crystal, space group, system, theory, remark, ¹¹⁵In isotropic hyperfine constant [MHz], anisotropic ¹¹⁵In hyperfine interaction constant b (A∥ = a + 2b) [MHz]
bixbyite In2O3, Ia-3, "Os substituting for In (Os_In), charge +1, spin 1, on the In site with 6 O at a mean 2.18 Å, about Ci symmetry, nucleus: In with 6 O at 2.11 to 2.22 Å, 3.83 Å from the atom with the most spin, mean of 2 alike", HSE, "rough, as it's sensitive to the k-mesh; the isotropic part lacks core polarization", 25.9, 1.31